Simulation summary

PET-OMat-S (machine-learned potential) gives CuPt-ordered InP0.5As0.5 (remark: without LO-TO splitting) a highest-frequency Γ mode without LO–TO splitting of 288 cm-1. r²SCAN predicts that wolframite-type gallium niobate has a VRH shear modulus G of 83.57 GPa, an aggregate Young's modulus Y (VRH) of 222.0 GPa, a Poisson's ratio from the Hill-averaged bulk and shear moduli of 0.329, a polycrystalline longitudinal sound velocity of 7.450 km/s and a vt (polycrystal) of 3.765 km/s.